Computed values

crystal & symmetry & theory & formation energy from the elements [eV per atom] \\
\hline
orthorhombic AuCu$_4$Ge & No. 74 & r2SCAN & 0.0 \\
orthorhombic Ga$_5$Re & No. 64 & r2SCAN & -0.1 \\
orthorhombic ErNa$_2$O$_8$PW & No. 73 & r2SCAN & -2.8 \\
C24H24CuN6O8S2 & P-1 & r²SCAN+rVV10 & -0.2 \\
orthorhombic LaPt$_3$Rh$_2$ & No. 65 & r2SCAN & -0.7 \\
monoclinic Ag$_4$Al$_2$La$_3$ & No. 12 & r2SCAN & -0.4 \\
orthorhombic B$_6$Fe$_2$La & No. 71 & r2SCAN & -0.4 \\
hexagonal BNi$_4$Sr & No. 191 & r2SCAN & -0.2 \\
CaPd5Sb3 & Cmcm & r2SCAN & -0.6 \\
orthorhombic Ni$_2$Sc$_6$Zn & No. 71 & r2SCAN & -0.3 \\
rhombohedral Cr$_3$GeLi$_3$O$_8$ & No. 166 & r²SCAN+U & -2.3 \\
triclinic Al$_2$Li$_3$MnO$_6$ & No. 2 & r²SCAN+U & -2.7 \\
orthorhombic Ga$_3$PtZr$_4$ & No. 25 & r2SCAN & -0.8 \\
orthorhombic Br$_5$HNa$_2$Sn & No. 36 & r²SCAN+rVV10 & -1.1 \\
monoclinic Br$_8$CdNa$_2$U & No. 10 & r²SCAN+U & -1.5 \\
orthorhombic FeSi$_2$Ti$_8$ & No. 71 & r2SCAN & -0.3 \\